{"formula": "Ca₂AlSi₂", "sg": "Immm, #71", "xc": "DFT (r2SCAN)", "absolute value of the nuclear quadrupole coupling constant of aluminum [MHz]": 2.73, "highest ν_NQR(Al) [MHz]": 0.799, "electric field gradient V_zz at Si [×10²¹ V/m²]": -3.09, "η of the EFG at Si": 0.80}
{"formula": "MnCo₂Pt₈", "sg": "C2/m, #12", "xc": "DFT (r2SCAN)", "absolute value of the nuclear quadrupole coupling constant of cobalt [MHz]": 39.7, "highest ν_NQR(Co) [MHz]": 8.34}
{"formula": "InGa2Al", "sg": "P4/mmm", "xc": "DFT (r2SCAN)", "absolute value of the nuclear quadrupole coupling constant of gallium [MHz]": 1.95, "highest ν_NQR(Ga) [MHz]": 0.973, "electric field gradient V_zz at Al [×10²¹ V/m²]": 0.04, "η of the EFG at Al": 0.00, "absolute value of the nuclear quadrupole coupling constant of aluminum [MHz]": 0.143, "highest ν_NQR(Al) [MHz]": 0.043}
{"formula": "SrCa₂MgAg₄", "sg": "R3̄m, #166", "xc": "DFT (r2SCAN)", "absolute value of the nuclear quadrupole coupling constant of calcium [MHz]": 2.12, "highest ν_NQR(Ca) [MHz]": 0.455, "electric field gradient V_zz at Mg [×10²¹ V/m²]": -0.20, "η of the EFG at Mg": 0.00, "absolute value of the nuclear quadrupole coupling constant of magnesium [MHz]": 0.971, "highest ν_NQR(Mg) [MHz]": 0.291}
{"formula": "Cu₂MgTiS₄", "sg": "I4̄2m, #121", "xc": "DFT (r2SCAN)", "absolute value of the nuclear quadrupole coupling constant of magnesium [MHz]": 2.34, "highest ν_NQR(Mg) [MHz]": 0.703, "electric field gradient V_zz at Ti [×10²¹ V/m²]": -0.183, "η of the EFG at Ti": 0.00, "absolute value of the nuclear quadrupole coupling constant of titanium [MHz]": 1.09, "highest ν_NQR(Ti) [MHz]": 0.234}
{"formula": "Mg₃Ga₃Sn", "sg": "P6₃/m, #176", "xc": "DFT (r2SCAN)", "absolute value of the nuclear quadrupole coupling constant of gallium [MHz]": 7.29, "highest ν_NQR(Ga) [MHz]": 4.02, "electric field gradient V_zz at Sn [×10²¹ V/m²]": -8.78, "η of the EFG at Sn": 0.00}
{"formula": "Sr₂CaPd₇Pt₂", "sg": "R3̄m, #166", "xc": "DFT (r2SCAN)", "absolute value of the nuclear quadrupole coupling constant of calcium [MHz]": 3.93, "highest ν_NQR(Ca) [MHz]": 0.843}
{"formula": "CaNiGeN", "sg": "P4/nmm", "xc": "DFT (r2SCAN)", "absolute value of the nuclear quadrupole coupling constant of nickel [MHz]": 0.831, "highest ν_NQR(Ni) [MHz]": 0.416, "electric field gradient V_zz at Ge [×10²¹ V/m²]": -12.5, "η of the EFG at Ge": 0.00, "absolute value of the nuclear quadrupole coupling constant of germanium [MHz]": 59.4, "highest ν_NQR(Ge) [MHz]": 9.89}